Computed values

When ordered MgS0.5Se0.5(11-20) surface in #166 (5.6 Å film) is calculated with PBE, the electron affinity is 4.15 eV.
We ran PBE0@PBE on InGaAlAs3(010) surface in #44 (10.4 Å film) and found that its electron affinity is 3.61 eV.
When a two-dimensional structure of ordered W0.5Mo0.5S0.5Se1.5 in #31 (4 layers) is calculated with LDA (remark: doubtful), the electron affinity is 4.00 eV.
We ran LDA on a two-dimensional structure of Bi3SbTe6 in #8 (1 layer) and found that its electron affinity is 4.36 eV.
We ran optB88-vdW on a two-dimensional structure of 2H-WTe2 (1 layer) and found that its electron affinity is 3.78 eV.
When the (100) surface of α-cristobalite-like CO2 in P41212 (8.1 Å film) is calculated with r2SCAN, the electron affinity is 3.37 eV.
Experiment gives SnO2 (P42/mnm) an electron affinity of 4.45 eV. We ran PBEsol on the (110) surface of rutile SnO2 in P42/mnm (10.1 Å film) and found that its electron affinity is 6.47 eV.
When antifluorite K2O(110) surface (4.5 Å film) is calculated with r2SCAN, the electron affinity is 1.06 eV.
When a two-dimensional structure of GaGeTe is calculated with MS2, the electron affinity is 4.17 eV.
When GeSi2N4(010) surface in #11 (7.5 Å film) is calculated with PBE0@PBE, the electron affinity is 4.15 eV.
When the (110) surface of GaSb (F-43m) is measured, the electron affinity is 4.06 eV (single crystal, (110) face, photoelectric threshold minus gap). We ran r2SCAN on the (110) surface of zinc-blende GaSb in F-43m (6.6 Å film) and found that its electron affinity is 4.55 eV.
We ran LDA on a two-dimensional structure of Mo3S4Te2 (remark: doubtful) and found that its electron affinity is 3.53 eV.